{"formula": "amorphous In-Ga-Zn oxide (In:Ga:Zn = 2:1:2)", "case": "O atom (bonded to 2 In and 1 Zn; 3.83 Å from the defect) at interstitial H (charge -1; as H on metal; nearest metals Zn at 1.7 Å, Zn at 1.7 Å, In at 2.7 Å, In at 3.2 Å and Zn at 3.4 Å)", "xc": "r2SCAN meta-GGA", "remark": "such values missed their lab check; a learned potential made the glass; usually not the lowest form at this charge; the sign means little, as η is near 1", "¹⁷O quadrupolar coupling constant C_Q [MHz]": -3.86, "EFG tensor asymmetry": 0.91}
{"formula": "non-crystalline InGaZnO₄", "case": "O atom (bonded to 3 In and 1 Zn; 2.67 Å from the defect) at an O vacancy (charge 0; the missing O was bonded to 2 In, 1 Ga and 1 Zn; nearest metals In at 2.1 Å, Zn at 2.2 Å, In at 2.3 Å, Ga at 2.4 Å and Zn at 3.3 Å)", "xc": "LAK on r2SCAN geometries", "remark": "such values missed their lab check; a learned potential made the glass", "¹⁷O quadrupolar coupling constant C_Q [MHz]": -1.43}